Computed values

When SiH₂Cl on the Sc/Si-terminated ScSi(010) surface (c < a < b setting) is calculated with rev-vdW-DF2 (remark: some starts fell apart, so it may be short-lived), the smallest bond length between Si of the adsorbate and Sc of the surface is 2.80 Å, the smallest bond length between Cl of the adsorbate and Sc of the surface is 2.54 Å, the r(Si–H) within the adsorbate is 1.51 Å and the r(Si–Cl) within the adsorbate is 2.28 Å.